Relaxed structures from a DFT study of Co on Au's site at the top of the slip by 1/6[11-2] on (111) in Au (Fm-3m)

They can include metastable forms and reference structures, such as a clean host or a free molecule. Learned potentials proposed many of the starting structures, and made any amorphous part.

A guest at one site (Au107Co, net moment 2.1 μB), relaxed in r2SCAN with the slip held:
108
Lattice="8.7494 -5.0515 0 0 10.1029 0 0.802 0.4631 21.5242" pbc="T T T"
Au 5.833 -1.684 1.14
Au 8.773 -1.725 1.14
Co 1.458 0.842 1.14
Au 4.328 0.842 1.14
Au 7.291 0.842 1.14
Au 2.893 3.327 1.14
Au 5.833 3.368 1.14
Au 8.773 3.408 1.14
Au 1.458 5.893 1.14
Au 4.375 5.893 1.14
Au 7.338 5.893 1.14
Au 2.893 8.46 1.14
Au 8.775 -3.382 3.475
Au 4.381 -0.846 3.519
Au 7.297 -0.846 3.511
Au 2.891 1.669 3.475
Au 5.826 1.681 3.511
Au 8.75 1.692 3.511
Au 1.458 4.217 3.519
Au 4.369 4.205 3.511
Au 7.285 4.206 3.52
Au 2.916 6.743 3.511
Au 5.84 6.732 3.511
Au 1.458 9.29 3.475
Au 7.296 -2.528 5.888
Au 2.915 0.001 5.887
Au 5.834 -0.001 5.897
Au 8.749 0.002 5.897
Au 1.458 2.524 5.887
Au 4.369 2.523 5.889
Au 7.289 2.525 5.897
Au 2.916 5.053 5.897
Au 5.831 5.05 5.897
Au 8.752 5.053 5.887
Au 1.459 7.583 5.888
Au 4.377 7.576 5.897
Au 5.834 -1.684 8.289
Au 8.749 -1.684 8.285
Au 1.458 0.842 8.284
Au 4.373 0.842 8.286
Au 7.291 0.842 8.29
Au 2.916 3.367 8.286
Au 5.833 3.368 8.289
Au 8.75 3.368 8.285
Au 1.458 5.894 8.289
Au 4.375 5.893 8.29
Au 7.292 5.894 8.285
Au 2.916 8.419 8.285
Au 6.635 -2.904 10.745
Au 2.26 -0.378 10.743
Au 5.176 -0.378 10.745
Au 8.093 -0.38 10.745
Au 0.803 2.146 10.743
Au 3.718 2.147 10.744
Au 6.635 2.147 10.746
Au 2.26 4.671 10.745
Au 5.177 4.672 10.746
Au 8.094 4.673 10.744
Au 0.802 7.198 10.745
Au 3.718 7.199 10.745
Au 5.177 -2.062 13.138
Au 8.095 -2.064 13.138
Au 0.802 0.463 13.14
Au 3.718 0.463 13.14
Au 6.635 0.463 13.138
Au 2.26 2.988 13.14
Au 5.175 2.988 13.139
Au 8.093 2.989 13.139
Au 0.803 5.514 13.138
Au 3.718 5.515 13.138
Au 6.635 5.514 13.139
Au 2.26 8.042 13.138
Au 8.095 -3.746 15.526
Au 3.718 -1.22 15.526
Au 6.634 -1.221 15.522
Au 2.261 1.305 15.528
Au 5.176 1.305 15.527
Au 8.093 1.305 15.522
Au 0.802 3.83 15.526
Au 3.718 3.83 15.527
Au 6.636 3.831 15.523
Au 2.26 6.355 15.522
Au 5.177 6.356 15.522
Au 0.803 8.883 15.526
Au 6.634 -2.903 17.906
Au 2.26 -0.377 17.916
Au 5.172 -0.376 17.915
Au 8.091 -0.378 17.906
Au 0.804 2.146 17.916
Au 3.716 2.145 17.917
Au 6.637 2.148 17.906
Au 2.26 4.667 17.915
Au 5.179 4.674 17.906
Au 8.099 4.676 17.915
Au 0.802 7.197 17.906
Au 3.718 7.196 17.906
Au 5.17 -2.058 20.293
Au 8.087 -2.059 20.284
Au 0.828 0.478 20.329
Au 3.693 0.478 20.329
Au 6.628 0.466 20.293
Au 2.26 2.96 20.329
Au 5.183 2.993 20.283
Au 8.099 2.993 20.292
Au 0.803 5.507 20.293
Au 3.718 5.507 20.293
Au 6.642 5.518 20.292
Au 2.26 8.033 20.284

A guest at one site (Au107Co, net moment 2.1 μB), relaxed in r2SCAN with the slip held:
108
Lattice="8.7494 -5.0515 0 0 10.1029 0 0.802 0.4631 21.5242" pbc="T T T"
Au 5.831 -1.683 1.144
Au 8.75 -1.683 1.146
Au 7.29 0.843 1.143
Au 5.832 3.367 1.144
Au 8.751 3.37 1.144
Au 1.458 5.892 1.144
Au 4.375 5.892 1.143
Au 7.294 5.894 1.144
Au 2.917 8.419 1.146
Au 1.46 0.843 1.15
Au 4.373 0.842 1.152
Au 2.916 3.366 1.152
Au 8.752 -3.368 3.535
Au 4.369 -0.839 3.539
Au 7.288 -0.838 3.524
Au 2.915 1.683 3.548
Au 5.833 1.687 3.533
Au 8.748 1.685 3.523
Au 1.458 4.203 3.539
Au 4.377 4.208 3.533
Au 7.294 4.211 3.531
Au 2.918 6.73 3.524
Au 5.834 6.733 3.523
Au 1.459 9.263 3.535
Au 7.281 -2.517 5.897
Au 5.82 0.009 5.919
Au 8.744 0.003 5.904
Au 4.383 2.53 5.922
Au 7.301 2.538 5.92
Au 2.918 5.035 5.919
Au 5.848 5.054 5.92
Au 8.773 5.065 5.942
Au 1.46 7.564 5.897
Au 4.375 7.571 5.904
Au 2.889 0.01 5.953
Au 1.453 2.497 5.953
Au 5.823 -1.688 8.292
Au 8.741 -1.685 8.272
Au 4.298 0.828 8.312
Co 1.479 0.854 8.286
Au 7.27 0.864 8.293
Au 2.866 3.308 8.312
Au 5.839 3.371 8.304
Au 8.81 3.43 8.298
Au 1.45 5.887 8.292
Au 4.383 5.864 8.293
Au 7.375 5.914 8.298
Au 2.912 8.412 8.272
Au 2.246 -0.355 10.648
Au 0.816 2.122 10.648
Au 6.635 -2.906 10.738
Au 5.18 -0.381 10.746
Au 8.096 -0.383 10.733
Au 2.26 4.677 10.746
Au 8.088 4.67 10.749
Au 0.801 7.199 10.738
Au 3.717 7.203 10.733
Au 3.723 2.149 10.761
Au 6.635 2.145 10.752
Au 5.175 4.674 10.752
Au 5.179 -2.067 13.129
Au 8.103 -2.069 13.111
Au 0.813 0.469 13.102
Au 3.712 0.454 13.119
Au 6.635 0.458 13.136
Au 2.249 2.988 13.119
Au 5.174 2.987 13.142
Au 8.095 2.991 13.137
Au 0.799 5.518 13.129
Au 3.715 5.517 13.136
Au 6.638 5.515 13.137
Au 2.26 8.052 13.111
Au 8.099 -3.746 15.507
Au 3.718 -1.222 15.509
Au 6.637 -1.225 15.512
Au 2.261 1.305 15.505
Au 5.176 1.302 15.516
Au 8.093 1.305 15.517
Au 0.801 3.831 15.509
Au 3.715 3.831 15.516
Au 6.634 3.83 15.52
Au 2.258 6.36 15.512
Au 5.176 6.356 15.517
Au 0.805 8.887 15.507
Au 6.637 -2.905 17.897
Au 2.261 -0.378 17.895
Au 5.176 -0.38 17.898
Au 8.093 -0.379 17.899
Au 0.803 2.147 17.895
Au 3.716 2.146 17.898
Au 6.635 2.147 17.902
Au 2.259 4.672 17.898
Au 5.176 4.673 17.902
Au 8.096 4.674 17.896
Au 0.803 7.2 17.897
Au 3.718 7.198 17.899
Au 5.177 -2.063 20.283
Au 8.095 -2.064 20.283
Au 0.804 0.464 20.283
Au 3.719 0.463 20.287
Au 6.633 0.463 20.285
Au 2.26 2.989 20.287
Au 5.175 2.988 20.285
Au 8.093 2.99 20.284
Au 0.802 5.515 20.283
Au 3.718 5.513 20.285
Au 6.636 5.514 20.284
Au 2.26 8.042 20.283

A guest at one site (Au107Co, net moment 2.1 μB), relaxed in r2SCAN with the slip held:
108
Lattice="8.7494 -5.0515 0 0 10.1029 0 0.802 0.4631 21.5242" pbc="T T T"
Au 5.833 -1.686 1.145
Au 8.748 -1.683 1.145
Au 8.751 3.369 1.146
Au 1.456 5.894 1.145
Au 7.293 5.894 1.146
Au 2.917 8.417 1.145
Au 1.464 0.845 1.155
Au 4.375 0.844 1.156
Au 7.286 0.845 1.155
Au 2.918 3.367 1.156
Au 5.83 3.366 1.157
Au 4.374 5.887 1.155
Au 8.757 -3.365 3.532
Au 4.375 -0.85 3.523
Au 7.284 -0.838 3.532
Au 8.742 1.687 3.532
Au 1.451 4.213 3.523
Au 7.298 4.213 3.523
Au 2.917 6.727 3.532
Au 5.832 6.727 3.532
Au 1.465 9.266 3.532
Au 2.943 1.699 3.569
Au 5.808 1.698 3.568
Au 4.375 4.181 3.568
Au 7.291 -2.526 5.902
Au 2.94 0.041 5.903
Au 5.808 0.041 5.904
Au 8.748 0 5.903
Au 1.505 2.526 5.903
Co 4.378 2.528 5.906
Au 7.244 2.526 5.904
Au 2.94 5.009 5.904
Au 5.809 5.011 5.904
Au 8.749 5.051 5.903
Au 1.458 7.577 5.902
Au 4.374 7.576 5.903
Au 4.373 0.871 8.247
Au 2.941 3.352 8.247
Au 5.81 3.354 8.249
Au 5.832 -1.676 8.281
Au 8.757 -1.687 8.282
Au 1.45 0.837 8.293
Au 7.298 0.837 8.291
Au 8.744 3.364 8.282
Au 1.465 5.889 8.281
Au 4.374 5.902 8.291
Au 7.285 5.891 8.282
Au 2.917 8.428 8.282
Au 6.634 -2.903 10.738
Au 2.26 -0.381 10.744
Au 5.175 -0.372 10.729
Au 8.095 -0.379 10.74
Au 0.8 2.148 10.744
Au 3.715 2.145 10.729
Au 6.632 2.152 10.731
Au 2.265 4.668 10.729
Au 5.179 4.668 10.731
Au 8.092 4.672 10.738
Au 0.803 7.196 10.738
Au 3.72 7.2 10.74
Au 5.176 -2.061 13.131
Au 8.092 -2.062 13.134
Au 0.801 0.462 13.134
Au 3.719 0.464 13.13
Au 6.634 0.464 13.128
Au 2.262 2.989 13.13
Au 5.177 2.989 13.127
Au 8.093 2.988 13.13
Au 0.803 5.514 13.131
Au 3.719 5.514 13.128
Au 6.634 5.515 13.13
Au 2.26 8.038 13.134
Au 8.093 -3.746 15.518
Au 3.719 -1.221 15.516
Au 6.634 -1.221 15.517
Au 2.262 1.306 15.516
Au 5.177 1.306 15.515
Au 8.092 1.305 15.516
Au 0.802 3.831 15.516
Au 3.719 3.831 15.515
Au 6.635 3.83 15.515
Au 2.26 6.356 15.517
Au 5.176 6.355 15.516
Au 0.802 8.882 15.518
Au 6.635 -2.905 17.902
Au 2.26 -0.378 17.902
Au 5.176 -0.377 17.902
Au 8.093 -0.378 17.901
Au 0.802 2.147 17.902
Au 3.719 2.147 17.903
Au 6.634 2.147 17.904
Au 2.262 4.671 17.902
Au 5.177 4.672 17.904
Au 8.092 4.672 17.902
Au 0.802 7.198 17.902
Au 3.719 7.198 17.901
Au 5.176 -2.064 20.286
Au 8.093 -2.063 20.285
Au 0.803 0.464 20.287
Au 3.719 0.464 20.29
Au 6.634 0.464 20.289
Au 2.262 2.989 20.29
Au 5.177 2.989 20.292
Au 8.092 2.989 20.29
Au 0.801 5.515 20.286
Au 3.719 5.514 20.289
Au 6.635 5.514 20.29
Au 2.26 8.04 20.285

A guest at one site (Au107Co, net moment 2.1 μB), relaxed in r2SCAN with the slip held:
108
Lattice="8.7494 -5.0515 0 0 10.1029 0 0.802 0.4631 21.5242" pbc="T T T"
Au 8.743 -1.68 1.142
Au 5.839 3.371 1.141
Au 2.916 8.412 1.142
Au 5.827 -1.68 1.15
Au 7.284 0.845 1.15
Au 1.484 0.857 1.187
Au 4.349 0.857 1.186
Au 2.916 3.338 1.186
Au 8.756 3.372 1.15
Au 1.459 5.886 1.15
Au 4.374 5.886 1.15
Au 7.298 5.897 1.15
Au 8.796 -3.368 3.521
Au 4.351 -0.801 3.521
Au 7.291 -0.842 3.521
Co 2.917 1.684 3.523
Au 5.786 1.684 3.522
Au 8.749 1.684 3.521
Au 1.482 4.168 3.521
Au 4.351 4.169 3.522
Au 7.291 4.21 3.521
Au 2.916 6.735 3.521
Au 5.833 6.735 3.521
Au 1.482 9.302 3.521
Au 7.298 -2.529 5.892
Au 2.917 0.029 5.857
Au 5.839 -0.004 5.901
Au 8.755 -0.005 5.892
Au 1.484 2.511 5.857
Au 4.35 2.511 5.858
Au 7.284 2.522 5.893
Au 5.827 5.047 5.893
Au 8.743 5.048 5.902
Au 2.916 5.059 5.901
Au 1.459 7.585 5.892
Au 4.374 7.585 5.892
Au 5.834 -1.685 8.287
Au 8.754 -1.687 8.278
Au 1.461 0.843 8.277
Au 4.373 0.843 8.277
Au 7.292 0.841 8.287
Au 2.916 3.366 8.277
Au 5.829 3.365 8.278
Au 8.748 3.367 8.287
Au 1.458 5.895 8.287
Au 4.374 5.895 8.287
Au 7.29 5.893 8.287
Au 2.916 8.424 8.278
Au 6.635 -2.905 10.743
Au 2.26 -0.378 10.738
Au 5.177 -0.377 10.74
Au 8.094 -0.38 10.741
Au 0.802 2.146 10.738
Au 3.719 2.147 10.737
Au 6.635 2.147 10.74
Au 2.261 4.672 10.74
Au 5.177 4.672 10.74
Au 8.092 4.672 10.744
Au 0.802 7.198 10.743
Au 3.718 7.2 10.741
Au 5.176 -2.063 13.136
Au 8.093 -2.062 13.134
Au 0.803 0.464 13.134
Au 3.719 0.464 13.133
Au 6.634 0.463 13.135
Au 2.261 2.989 13.133
Au 5.176 2.989 13.133
Au 8.093 2.989 13.136
Au 0.802 5.514 13.136
Au 3.718 5.513 13.135
Au 6.635 5.514 13.136
Au 2.261 8.04 13.134
Au 8.094 -3.747 15.52
Au 3.718 -1.219 15.52
Au 6.635 -1.22 15.52
Au 2.26 1.305 15.522
Au 5.176 1.305 15.522
Au 8.093 1.305 15.52
Au 0.803 3.829 15.52
Au 3.718 3.83 15.522
Au 6.634 3.83 15.521
Au 2.261 6.356 15.52
Au 5.176 6.356 15.52
Au 0.802 8.883 15.52
Au 6.635 -2.905 17.904
Au 2.261 -0.378 17.908
Au 5.176 -0.378 17.908
Au 8.092 -0.379 17.904
Au 0.803 2.147 17.908
Au 3.719 2.147 17.91
Au 6.634 2.147 17.908
Au 2.261 4.672 17.908
Au 5.176 4.672 17.908
Au 8.094 4.673 17.904
Au 0.802 7.198 17.904
Au 3.718 7.197 17.904
Au 5.176 -2.065 20.288
Au 8.092 -2.062 20.288
Au 0.808 0.466 20.297
Au 3.719 0.465 20.298
Au 6.63 0.466 20.297
Au 2.262 2.988 20.298
Au 5.174 2.987 20.299
Au 8.095 2.99 20.288
Au 0.8 5.515 20.288
Au 3.718 5.509 20.297
Au 6.637 5.515 20.288
Au 2.261 8.039 20.288

A guest at one site (Au107Co, net moment 2.1 μB), relaxed in r2SCAN with the slip held:
108
Lattice="8.7494 -5.0515 0 0 10.1029 0 0.802 0.4631 21.5242" pbc="T T T"
Au 5.839 -1.688 1.129
Au 8.749 -1.676 1.138
Au 1.433 0.827 1.093
Au 4.368 0.839 1.129
Au 7.292 0.85 1.129
Au 2.91 3.363 1.129
Au 5.826 3.364 1.138
Au 8.749 3.397 1.093
Au 1.458 5.901 1.129
Au 4.382 5.89 1.129
Au 7.316 5.879 1.093
Au 2.923 8.415 1.138
Au 8.749 -3.37 3.505
Au 4.376 -0.843 3.516
Au 7.291 -0.84 3.516
Au 2.911 1.681 3.506
Au 5.831 1.683 3.515
Au 8.75 1.69 3.506
Au 1.458 4.211 3.516
Au 4.373 4.208 3.515
Au 7.294 4.211 3.505
Au 2.918 6.734 3.516
Au 5.838 6.733 3.506
Au 1.456 9.262 3.505
Au 7.292 -2.527 5.896
Au 2.915 0 5.895
Au 5.833 0 5.9
Au 8.75 0.001 5.899
Au 1.458 2.525 5.895
Au 4.374 2.525 5.899
Au 7.291 2.526 5.895
Au 2.917 5.052 5.9
Au 5.834 5.051 5.895
Au 8.749 5.051 5.894
Au 1.458 7.578 5.896
Au 4.376 7.577 5.899
Au 5.833 -1.685 8.291
Au 8.75 -1.685 8.291
Au 1.459 0.842 8.29
Au 4.375 0.842 8.291
Au 7.291 0.842 8.292
Au 2.917 3.367 8.291
Au 5.834 3.368 8.291
Au 8.749 3.368 8.29
Au 1.457 5.894 8.291
Au 4.375 5.894 8.292
Au 7.292 5.893 8.29
Au 2.915 8.42 8.291
Au 6.636 -2.906 10.749
Au 5.177 -0.379 10.748
Au 8.094 -0.379 10.748
Au 3.717 2.146 10.749
Au 6.635 2.147 10.749
Au 2.26 4.673 10.748
Au 5.177 4.672 10.749
Au 0.802 7.2 10.749
Au 3.719 7.199 10.748
Au 2.26 -0.378 10.75
Au 0.802 2.146 10.75
Au 8.093 4.672 10.75
Au 5.175 -2.062 13.141
Au 8.094 -2.064 13.144
Au 0.802 0.463 13.146
Au 3.718 0.463 13.145
Au 6.635 0.463 13.14
Au 2.26 2.988 13.145
Au 5.178 2.989 13.141
Au 8.094 2.99 13.145
Au 0.802 5.513 13.141
Au 3.718 5.515 13.14
Au 6.636 5.515 13.145
Au 2.26 8.041 13.144
Au 8.095 -3.748 15.535
Au 3.713 -1.218 15.534
Au 6.633 -1.22 15.524
Au 2.258 1.304 15.535
Au 5.178 1.306 15.525
Au 8.094 1.303 15.524
Au 0.802 3.825 15.534
Au 3.72 3.832 15.525
Au 6.64 3.834 15.534
Au 2.26 6.354 15.524
Au 5.175 6.358 15.524
Au 0.802 8.884 15.535
Au 6.628 -2.901 17.902
Au 2.235 -0.364 17.947
Au 5.17 -0.376 17.911
Au 8.094 -0.386 17.911
Au 0.802 2.118 17.947
Au 3.725 2.151 17.902
Au 6.641 2.151 17.911
Au 2.26 4.665 17.911
Au 5.184 4.676 17.911
Au 8.118 4.687 17.947
Au 0.802 7.191 17.902
Au 3.712 7.203 17.911
Au 5.177 -2.063 20.282
Au 8.117 -2.104 20.282
Co 0.802 0.463 20.282
Au 3.672 0.463 20.282
Au 6.635 0.463 20.282
Au 2.237 2.948 20.282
Au 5.177 2.989 20.282
Au 8.117 3.029 20.282
Au 0.802 5.515 20.282
Au 3.719 5.514 20.282
Au 6.682 5.514 20.282
Au 2.236 8.082 20.282
